formula, symmetry, case, theory, result
MgCd3Zn2Se6, Cm, -, sX-LDA, calculated band gap 1.70 eV
Ba₃OS₂, P3̄m1, P-3m1 order with 17% unlike pairs, SevenNet-l3i5 (machine-learned potential), formation energy -2.17 eV per atom
C₆H₆BIO₂, P1̄, at 0.5 GPa, r2SCAN meta-GGA, hole mass (harmonic mean over directions) 3.424 m_e
Bi₂LuLa, P4/mmm, -, PET-OMat-S (machine-learned potential), lowest optical phonon at the zone centre (negative if imaginary) 36.20 cm⁻¹
GaNiRuLi, F4̄3m, -, PET-OMat-S (machine-learned potential), bulk modulus 141 GPa
AlGa₂As₃, I4̄m2, -2.4% biaxial strain in the (001) plane, DFT (PBEsol), lowest optical phonon at the zone centre (negative if imaginary) 72.29 cm⁻¹
MoTi₆Sb₂, P6̄2m, -, r2SCAN meta-GGA, calculated band gap 0.00 eV
Zn₃Cr, I4/mmm, -, DFT (PBEsol), elastic constant C13 84.04 GPa; elastic constant C33 145.3 GPa; elastic constant C44 87.98 GPa; largest spin moment on one atom 2.637 μB; Poisson's ratio (Hill average) 0.260; longitudinal speed of sound in a polycrystal 4.956 km/s